Computed values

Task: estimate the r2SCAN result for CaRhIn2 (space group Pnma).
Answer: incompressibility 73 GPa

Task: estimate the r2SCAN result for Sc3Pd2In3 (space group P-62m).
Answer: particle elongation (Gibbs–Wulff construction) 1, equilibrium crystal shape (ECS) flatness 1.035, fractional area of the dominant set of symmetry-equivalent faces on the Wulff polyhedron 56 %, area-averaged γ of the equilibrium crystal shape (ECS) 1.22 J/m², 5 nm particle formation energy -0.569 eV per atom and degree of sphericity of the equilibrium crystal habit 0.95